Computed values

DFT-r2SCAN run on Ti replacing Ni at the (011) twin boundary in NiSi with the MnP structure, solute concentration at the boundary of 1 atom/0.66 nm² (remark: not checked against measurements) finished: segregation energy from a substitutional site in bulk NiSi (negative if bound) (most stable site) = -0.38 eV